Simulation summary

crystal, symmetry, system, method, result, experimental value
Ti3RuCoCu, P4mm, -, MS-PBEl, average DOS within approximately ±0.4 eV of the Fermi level 0.853 states/eV per atom, -
TaZnAl2, I4/mmm, -, HSE12s, frequency of the lowest Γ-point optical mode (negative values denote imaginary frequencies) 101.5 1/cm, -
ScBiS3, P-1, -, SevenNet-l3i5 (machine-learned potential), volume 25.8 Å³/atom, -
cubic barium titanium oxide, Pm-3m, "ε_biax = -2.4% in the (001) plane, all other strains zero", GW (G0W0@PBE), "theoretical direct gap Eg,dir 3.239 eV", "unstrained BaTiO3 (Pm-3m): band gap = 3.41 eV (thermal gap from high-temperature equilibrium conductivity (above 600 C), conductivity minimum vs PO2)"
NbIr2Co, P4/mmm, -, r2SCAN, frequency of the lowest Γ-point optical mode (negative values denote imaginary frequencies) 125.7 1/cm, -
FeCoPCl, Pmm2, -, rev-vdW-DF2, volume 16.1 Å³/atom, -
SrY2S3, Immm, -, r2SCAN, formation energy -2.29 eV per atom, -
cesium hexafluoroosmate(V) (CsOsF6), R-3m, -, PBEsol, VRH shear modulus G 5.94 GPa; Young's modulus E in the Hill approximation 15.72 GPa; elastic stiffness coefficient c11 28.87 GPa; elastic stiffness coefficient c12 11.77 GPa; elastic stiffness coefficient c13 5.86 GPa; elastic stiffness coefficient c33 28.75 GPa, -
MgC2, P42/mnm, -, PET-OMAD-S (machine-learned potential), volume 12.6 Å³/atom, -
CuInSi2O6, R3, (0001)-plane biaxial strain: +1%, r2SCAN, electron effective mass m* 0.37 m0, -
CuPt-ordered Ga2PAs, R3m, at 0.5 GPa, GLLB-SC, electron effective mass m* 0.12 m0, -
HfWCSi, R3m, -, RPA@r2SCAN, formation energy -0.29 eV per atom, -